c-Si, yttrium interstitial, charge 0, spin 3/2, about Td symmetry, nucleus: Si with 4 Si at 2.35 Å, 9.73 Å from the atom with the most spin, mean of 12 alike by DD-PBE0 on HSE06 geometries (remark: the ground state is unsure; probably depends on the cell's size; the isotropic part lacks core polarization) → isotropic ²⁹Si hyperfine coupling a -3.96 MHz, axial ²⁹Si hyperfine coupling b (A∥ = a + 2b) -0.05 MHz
4H-SiC, complex formed by fluorine on the carbon site and phosphorus on the silicon site, 4H polytype, charge +1, spin 1/2, on the hexagonal site of Si and the quasi-cubic site of C, about C1 symmetry, nucleus: Si with 3 C at 1.86 to 1.88 Å, with the most spin by r2SCAN on HSE06 geometries (remark: the isotropic part lacks core polarization) → isotropic ²⁹Si hyperfine coupling a -465 MHz, axial ²⁹Si hyperfine coupling b (A∥ = a + 2b) -59.8 MHz